First-principles data

The (10-12) surface of Mn2Si (space group P63/mmc) was studied in r2SCAN (remark: perhaps lowered by a distortion), where its specific surface energy equals 1.6 J/m2.